{"compound": "B20 MnSi(001)", "system": "slab thickness = 9.1 Å", "method": "PBEsol", "workfunction [eV]": 4.32}